First-principles data

Within ωB97M-V//ωB97X-D3(BJ), gaseous Nb(SiMe3)Cl4 (name: tetrachloro(trimethylsilyl)niobium) is found to have a proportion of Nb 4d character in the extra electron's orbital in the optimised anion structure of 75 %, a proportion of Cl 3p character in the extra electron's orbital in the optimised anion structure of 20 %, a residual weight of the relaxed anion's extra-electron orbital after projecting out the occupied free-atom shells of 5 % and a root-mean-square radius of the excess electron's orbital at the optimized anion geometry of 1.6 angstrom. gaseous NbF5(SMe2) (name: (dimethyl sulfide)pentafluoroniobium) was studied in ωB97M-V//ωB97X-D3(BJ), where its proportion of Nb 4d character in the extra electron's orbital in the optimised anion structure equals 70 %, its proportion of F 2p character in the extra electron's orbital in the optimised anion structure equals 19 %, its residual weight of the relaxed anion's extra-electron orbital after projecting out the occupied free-atom shells equals 9 % and its root-mean-square radius of the excess electron's orbital at the optimized anion geometry equals 1.4 angstrom.